Simulation summary

When a dangling bond on an N atom bonded to two Si and one Ga, near Si3N4/polar-GaN interfaces (1.5 Å into the amorphous Si3N4 from interface 1, the Ga face, (0001), of GaN against Si3N4, total charge +1, reaction: N-H + H on an anion → bare N + H2) is calculated with r²SCAN (remark: one path at one site in one model; the reactants have a lower arrangement; only H's modes are counted; not checked against measurements), the zero-point energy correction to the forward activation energy, with hydrogen is -0.316 eV, the ΔZPE of the forward barrier for D is -0.223 eV, the ΔZPE of the reverse barrier with hydrogen is -0.111 eV, the ZPE(transition state) − ZPE(final state) for deuterium is -0.078 eV, the ZPE(final state) − ZPE(initial state), H isotope is -0.205 eV and the ΔE_ZPE (reaction, D) is -0.145 eV.

We ran r²SCAN on an N vacancy near the interface of Si3N4 on the polar faces of Al0.25Ga0.75N (5.8 Å into the Al0.25Ga0.75N from interface 2, the N face, (000-1), of Al0.25Ga0.75N against Si3N4, total charge +2, reaction: H in the N vacancy → the vacancy + H on a nearby anion) (remark: one path at one site in one model; the products have a lower arrangement; only H's modes are counted; not checked against measurements) and found that its zero-point energy correction to the forward activation energy, with hydrogen is -0.016 eV, its ΔZPE of the forward barrier for D is -0.011 eV, its ΔZPE of the reverse barrier with hydrogen is -0.157 eV, its ZPE(transition state) − ZPE(final state) for deuterium is -0.111 eV, its ZPE(final state) − ZPE(initial state), H isotope is 0.141 eV and its ΔE_ZPE (reaction, D) is 0.100 eV.

When a dangling-bond C adatom (hollow site, Si3 backbonds) near SiO2/4H-SiC on the polar faces, model 3 (0.5 Å into the amorphous SiO2 from interface 1, the Si face, (0001), of 4H-SiC against SiO2, total charge 0, reaction: C-H → H in one of that atom's back bonds) is calculated with r²SCAN (remark: one path at one site in one model; only H's modes are counted, with one too many at the saddle; the same calculation in HSE06 missed its lab check), the zero-point energy correction to the forward activation energy, with hydrogen is 0.037 eV, the ΔZPE of the forward barrier for D is 0.026 eV, the ΔZPE of the reverse barrier with hydrogen is -0.046 eV, the ZPE(transition state) − ZPE(final state) for deuterium is -0.032 eV, the ZPE(final state) − ZPE(initial state), H isotope is 0.083 eV and the ΔE_ZPE (reaction, D) is 0.059 eV.

When V_O near the interface of m-HfO2 (001) over amorphous SiO2 (0.6 Å into the amorphous SiO2 from interface 1, total charge +2, reaction: H in the O vacancy + H on a nearby anion → the vacancy + H2) is calculated with r²SCAN (remark: one path at one site in one model; only H's modes are counted, with one too many at the saddle; not checked against measurements), the zero-point energy correction to the forward activation energy, with hydrogen is -0.043 eV, the ΔZPE of the forward barrier for D is -0.030 eV, the ΔZPE of the reverse barrier with hydrogen is 0.113 eV, the ZPE(transition state) − ZPE(final state) for deuterium is 0.080 eV, the ZPE(final state) − ZPE(initial state), H isotope is -0.156 eV and the ΔE_ZPE (reaction, D) is -0.110 eV.

We ran r²SCAN on a Si dangling bond (backed by two Si and one Ge, a centre of the Pb family) near the interface of SiO2/Si0.5Ge0.5(001) strained to Si (0.9 Å into the Si0.5Ge0.5 from interface 1, total charge +1, reaction: Si-H → bare Si + H in a nearby bond) (remark: one path at one site in one model; more than one step, with one saddle converged; the products have a lower arrangement; only H's modes are counted; the same calculation in HSE06 missed its lab check) and found that its zero-point energy correction to the forward activation energy, with hydrogen is -0.064 eV, its ΔZPE of the forward barrier for D is -0.045 eV, its ΔZPE of the reverse barrier with hydrogen is -0.071 eV, its ZPE(transition state) − ZPE(final state) for deuterium is -0.050 eV, its ZPE(final state) − ZPE(initial state), H isotope is 0.007 eV and its ΔE_ZPE (reaction, D) is 0.005 eV.

When a Si3≡Si• dangling bond near the HfSiO4/Si(001) interface (0.5 Å into the Si from interface 2, the lower (001) face of Si against HfSiO4, total charge +1, reaction: Si-H → bare Si + H in a nearby bond) is calculated with r²SCAN (remark: one path at one site in one model; only H's modes are counted; the same calculation in HSE06 missed its lab check), the zero-point energy correction to the forward activation energy, with hydrogen is -0.060 eV, the ΔZPE of the forward barrier for D is -0.043 eV, the ΔZPE of the reverse barrier with hydrogen is -0.063 eV, the ZPE(transition state) − ZPE(final state) for deuterium is -0.045 eV, the ZPE(final state) − ZPE(initial state), H isotope is 0.003 eV and the ΔE_ZPE (reaction, D) is 0.002 eV.

When a Si-centred dangling bond with mixed Si₂Ge back-bonding in HfO2/SiO2/Si0.75Ge0.25(001) strained to Si (0.4 Å into the Si0.75Ge0.25 from interface 1, the upper (001) face of Si0.75Ge0.25 against SiO2, total charge 0, reaction: Si-H + H′2 → Si-H′ + HH′) is calculated with r²SCAN (remark: one path at one site in one model; more than one step, with one saddle converged; only H's modes are counted; the same calculation in HSE06 missed its lab check), the zero-point energy correction to the forward activation energy, with hydrogen is -0.089 eV, the ΔZPE of the forward barrier for D is -0.063 eV, the ΔZPE of the reverse barrier with hydrogen is -0.041 eV, the ZPE(transition state) − ZPE(final state) for deuterium is -0.029 eV, the ZPE(final state) − ZPE(initial state), H isotope is -0.048 eV and the ΔE_ZPE (reaction, D) is -0.034 eV.

We ran r²SCAN on a single O vacancy in the near-interface region of an amorphous SiO2/(-201)-oriented β-Ga2O3 structure (0.4 Å into the amorphous SiO2 from interface 1, total charge +2, reaction: H in the O vacancy + H on a nearby anion → the vacancy + H2) (remark: one path at one site in one model; an end point may not be fully relaxed; more than one step, with one saddle converged; the reactants have a lower arrangement; the products have a lower arrangement; only H's modes are counted; not checked against measurements) and found that its zero-point energy correction to the forward activation energy, with hydrogen is -0.123 eV, its ΔZPE of the forward barrier for D is -0.087 eV, its ΔZPE of the reverse barrier with hydrogen is 0.020 eV, its ZPE(transition state) − ZPE(final state) for deuterium is 0.014 eV, its ZPE(final state) − ZPE(initial state), H isotope is -0.144 eV and its ΔE_ZPE (reaction, D) is -0.102 eV.

When the reaction RuCp2* + O* → Ru(cyclo[CCHCHCHCH])(Cp)* + OH* on Ru(0001) precovered with 10.1 O per nm² (1.59 nm² cell) is calculated with rev-vdW-DF2 (remark: the barrier may be too high, as the path starts above the reactants' lowest state), the ZPE difference between transition state and initial state is -0.13 eV.